Calculated properties

Tm2O2Se (P-3m1) / HSE06 / largest local spin magnetic moment μ$_{spin}$: 1.977 μ_B